1. AgMg<sub>2</sub>AlTe<sub>4</sub> in #121: DFT-r2SCAN largest principal value of the r2SCAN BTE lattice thermal conductivity tensor at 300 K 2.97 W/m·K